When BaCa2Ti3O9 [Cmmm] (+0.5% biaxial strain in the (100) plane) is calculated with DFT-PBEsol, the lattice parameter a is 5.502 angstrom, the cell length b is 16.56 angstrom, the lattice parameter c is 3.912 angstrom, the theoretical density is 4.705 g/cm3, the mean nearest-neighbour (NN) spacing is 2.090 angstrom and the shortest Ti–X distance (X in the first shell) is 1.923 angstrom.
When MnNiP [P-62m] (+1.5% biaxial strain in the (0001) plane) is calculated with SevenNet-l3i5 (machine-learned potential), the energy difference ΔE with respect to the unstrained lattice is 3.816 meV per atom and the average in-plane stress (σxx + σyy)/2 (tensile > 0) is 3.381 GPa.
We ran MACE-MPA-0 (machine-learned potential) on Co5Rh [No. 25] (remark: without LO-TO splitting) and found that its maximum zone-center phonon frequency (no LO-TO splitting) is 269 cm⁻¹.
When cubic BaZrO3 [Pm-3m] (on the lattice of SrZrO3) is calculated with DFT-PBE, the electron effective mass is 0.48 m₀.